Computed values

1. gaseous IrS2, name: iridium disulfide: binary-encounter-Bethe (BEB) theory on Hartree-Fock orbitals with an ωB97M-V threshold (remark: not checked against measurements; Hartree-Fock's electronic state may differ from DFT's; spin-contaminated) peak total electron-impact ionization cross section 12.0 Å², electron energy at the peak of the ionization cross section 67 eV
2. nickel monoaluminide in Pm-3m, cubic, tantalum diffusion via vacancies, at an Al lattice site with a paired Al vacancy, rich limits bounded by the pure elements or by spontaneously forming vacancies, no competing compounds included: DFT (r2SCAN) (remark: this method missed its lab check; an upper bound; diffusion in real samples may be far faster) activation energy of diffusion with equilibrium vacancies (Ni-rich) 2.77 eV, activation energy of diffusion with equilibrium vacancies (Al-rich) 3.82 eV
3. silicon-I, B_Si-N_Si associate, charge -1, spin 1/2, about C3v symmetry, nucleus: Si with 4 Si at 2.36 to 2.39 Å, 8.16 Å from the atom with the most spin, mean of 6 alike: hybrid DFT (HSE06) (remark: sensitive to the k-mesh; rough, as it's sensitive to the k-mesh; the isotropic part lacks core polarization) isotropic ²⁹Si hyperfine coupling a -4.90 MHz, axial ²⁹Si hyperfine coupling b (A∥ = a + 2b) -0.09 MHz
4. Zr4Al3 in P6/mmm, hexagonal, V_Zr, Zr(2d) site: r²SCAN + defect scattering theory (remark: not checked against measurements) residual resistivity in the dilute limit (averaged over directions) 43.9 μΩ cm per at.%, residual resistivity in the dilute limit (along a) 60.9 μΩ cm per at.%, residual resistivity in the dilute limit (along c) 9.95 μΩ cm per at.%
5. otherwise H-covered 4H-SiC(000-1) with bilayer steps, band of the umbrella of SiH3 bonded to Si (one mode per cell) at the reacting site after the step SiH4(g) → SiH3* + H* (at an atom of a step's edge and the lower terrace's nearest (bare Si and bare C); with very narrow terraces), computational cell 2.6 nm² in area: DFT-PBEsol (remark: not checked against measurements; the product may have lower forms) infrared intensity (per cell, field normal to the surface) 40 km/mol
6. N on O's site in amorphous InGaZnO4 of low density (5.24 g/cm³), at an O site originally bonded to Zn at 2.00 Å, In at 2.04 Å, In at 2.05 Å, Fermi level at the conduction band minimum, against ½N2 and ½O2: DFT (r2SCAN) (remark: a learned potential made the glass; not checked against measurements, and a related check on crystals missed; one site in one model) formation energy (charge +1) 4.96 eV, formation energy (charge -1) 3.92 eV
7. layered hexagonal GaN alloyed with Zn and Ti (12.5% and 12.5% of the cation sublattice, respectively), flat layers imposed, unstressed, disorder represented by a single Ga36Zn6Ti6N48 quasirandom cell: HSE06 on r²SCAN+rVV10 geometries (remark: not checked against measurements) highest filled level relative to the wurtzite phase's (aligned at the anions) 0.35 eV, lowest empty level relative to the wurtzite phase's (aligned at the anions) 0.35 eV
8. midpoint geometry between the AbA-BcB and AbA-CaC stacking orders of R-type bilayer WS2, ε_biaxial = +2%, registry given bottom first, anions in caps: rev-vdW-DF2 (remark: not checked against measurements; sensitive to the choice of valence shells) energy relative to AbA BcB stacking 16.56 meV per unit cell, interlayer spacing between the facing atomic planes 3.141 Å
9. a-Al2O3 (7.2 OH/nm²), reaction O-H* + MoCl5 → O-MoCl4* + HCl at a full inhibitor layer of dichlorodimethylsilane (bound by SiMe2Cl2 + H* → SiC2H6Cl* + HCl; 3.6 per nm²), 1.11 nm² periodic slab, gas held at 10 Pa: transition-state theory on r²SCAN+rVV10 (remark: not checked against measurements; from a constrained structure, not a true saddle; one patch of a glass that a learned potential made; the slab has a lower form; with estimated vibrations) log10 of the prefactor of the reaction from the adsorbed state in s⁻¹ (400 °C) 10.3, log10 of the rate constant of the reaction from the adsorbed state in s⁻¹ (400 °C) -24.7
10. BHF/Mo(321) adsorption system: rev-vdW-DF2 shortest bond from adsorbate B to surface Mo 2.24 Å, shortest bond from adsorbate H to surface Mo 1.83 Å, shortest bond from adsorbate F to surface Mo 2.41 Å, B-H bond length within the adsorbate 1.34 Å, B-F bond length within the adsorbate 1.44 Å
11. hydrolytic cleavage of the silicon–oxygen bond of the SiO2 model compound Si(OH)2F-OSiH3 facilitated by aqueous H3PO4, extra explicit waters: 3, etchant: 1 M, mechanism: associative: ωB97M-V/SMD//B3LYP-D4 (remark: this method missed its lab check) Gibbs energy of the fourth transition state relative to the separated reactants (Si-O breaks, 25 °C) 50.6 kJ/mol, Gibbs energy of the product complex relative to the separated reactants (25 °C) 28.7 kJ/mol
12. CHNH* dissociation to HCN* + H* at the (0001) surface of ruthenium: optB88-vdW//rev-vdW-DF2 (remark: the same calculation in rev-vdW-DF2 missed its lab check) activation barrier from the adsorbed reactant 1.30 eV
13. zinc-blende-type GaN alloyed with Zn and Si at cation fractions of 16.7% and 16.7%, respectively, unstressed, disorder represented by a single Ga32Zn8Si8N48 quasirandom cell: r²SCAN+rVV10 (remark: not checked against measurements) lattice constant a 4.445 Å
14. InAl7N8 in Cm, monoclinic, Mo_In, ordered alloy: hybrid DFT (HSE06) distance from the Mo atom to its nearest neighbour, N (charge +3) 1.85 Å, displacement of the Mo atom from the lattice site (charge +3) 0.04 Å, distance from the Mo atom to its nearest neighbour, N (charge +2) 1.89 Å, displacement of the Mo atom from the lattice site (charge +2) 0.06 Å, distance from the Mo atom to its nearest neighbour, N (charge +1) 1.96 Å, displacement of the Mo atom from the lattice site (charge +1) 0.10 Å
15. amorphous In2O3, O atom (bonded to 3 In; 3.03 Å from the defect) at an O vacancy holding two H (charge 0; as two H on metals; the missing O was bonded to 4 In; nearest metals In at 2.0 Å, In at 2.2 Å, In at 2.3 Å, In at 2.6 Å and In at 3.7 Å): DFT (r2SCAN) (remark: not checked against measurements; a learned potential made the glass; with the core hole its sign may differ) initial-state O 1s binding-energy shift (relative to its element's mean in the defect-free film) 0.09 eV, initial-state O 1s binding-energy shift (relative to the same atom without the defect) 0.10 eV
16. non-crystalline In-Ga oxide of metal composition In:Ga = 2:1, In atom (neighbours O at 2.12, 2.14, 2.15, 2.16 and 2.25 Å; nearest metal In at 3.21 Å; 4.45 Å from the defect) at an O vacancy (charge +1; the missing O was bonded to 2 In and 1 Ga; nearest metals In at 1.8 Å, In at 2.1 Å, Ga at 2.6 Å, Ga at 3.2 Å and Ga at 3.4 Å): DFT (r2SCAN) (remark: a learned potential made the glass; this form is never the stable one in HSE06) net s spin on the atom (in its PAW sphere) 0.003 electrons, net p spin on the atom (in its PAW sphere) -0.001 electrons, net d spin on the atom (in its PAW sphere) 0.001 electrons
17. O-vacancy defect in a-In-Ga-Zn-O of metal composition In:Ga:Zn = 10:1:1 (atomic), 177-atom supercell, sample 3: r²SCAN + transition-state theory (remark: a learned potential made the glass; not checked against measurements; corrected for the glass's own relaxation) log10 of the defect's diffusivity in cm²/s (charge +2, at 100 °C) -17.9, log10 of the defect's diffusivity in cm²/s (charge +2, at 200 °C) -14.4, log10 of the defect's diffusivity in cm²/s (charge +2, at 300 °C) -12.2, log10 of the defect's diffusivity in cm²/s (charge +2, at 400 °C) -10.6
18. single Ag atom inserted into the a-Si:H network at 10 at.% H, energetically preferred site of each cell, arithmetic mean over cells: HSE06 on r²SCAN geometries (remark: not checked against measurements; a learned potential made the glass) transition level above valence band (+1/-1) 0.84 eV
19. hydroxylated m-HfO2(-111) (2.3 terminal OH/nm², 2.3 bridging OH/nm²), reaction O-H* + SiMe3(NMe2) → O-SiMe3* + HNMe2 (SiMe3(NMe2) = (dimethylamino)trimethylsilane), 1.31 nm² of surface per supercell: optB88-vdW//r²SCAN+rVV10 (remark: r2SCAN+rVV10 missed its lab check on barriers; the reference surface relaxed to a lower form) transition-state energy (relative to the separated reactants) -0.43 eV
20. gas-phase dissociative ionization e⁻ + Mo(NMe2)3 → Mo(NMe2)2 + NMe2⁺ + 2 e⁻: PBE0-D3(BJ)//ωB97X-D3(BJ) (remark: not checked against measurements; a ground state's spin is unsure; the ion is taken intact, though it has a lower isomer) thermochemical threshold energy at 0 K 11.75 eV
21. amorphous In-Ga-Zn-O (In:Ga:Zn = 1:1:2), O atom (bonded to 1 Ga and 2 Zn; 3.14 Å from the defect) at an O vacancy holding one H (charge +1; as H on metal; the missing O was bonded to 2 Ga and 1 Zn; nearest metals Ga at 1.8 Å, Ga at 2.1 Å, Ga at 3.2 Å, Zn at 3.4 Å and Zn at 3.4 Å): LAK on r²SCAN geometries (remark: such values missed their lab check; a learned potential made the glass; includes a lasting rearrangement of the glass) quadrupole coupling C_Q of ¹⁷O 5.54 MHz
22. SiOCN glass (H atomic fraction 11%, model stoichiometry Si40O40N18C10H14), reaction Si-C + H2O → Si-OH + H-C of one molecule with one Si-C bond, TS for breaking one 1.98 Å Si-C bond singled out for low TS energy, attacked Si center bearing 3 O and 1 C, outgoing C attached to 2 H and 2 Si with its other bonds 101°, 102° and 140° from the one that breaks: r²SCAN+rVV10 (remark: the glass is a bond-switching model) Bader charge of the attacked Si 3.08 e, Bader charge of the leaving C -1.29 e, Bader charge of the molecule's O -1.44 e, Bader charge of the transferred H 0.64 e
23. OSG (SiCOH) with two methyl groups per three Si atoms (modeled as Si27C18O45H54), one Xe atom, at rest in the deepest energy well of a single cell, centered 3.21 Å from the closest atom of the undisturbed matrix, with a closest contact of 3.30 Å between Xe and H: r²SCAN+rVV10 (remark: the glass is a bond-switching model) harmonic wavenumber of the guest with the glass held still (highest mode) 30 cm-1, harmonic wavenumber of the guest with the glass held still (2nd highest mode) 30 cm-1, harmonic wavenumber of the guest with the glass held still (3rd highest mode) 20 cm-1
24. an interstitial O2 molecule in amorphous In-Ga-Zn oxide (In:Ga:Zn = 2:1:3), at a site beside a void where it rests at charge 0 as a triplet O2 molecule, with O bonded to Zn at 2.15 Å, and O bonded to no metal: DFT (r2SCAN) (remark: a learned potential made the glass; not checked against measurements, and a related check on crystals missed; one site in one model) transition level below conduction band (0/-1) 0.33 eV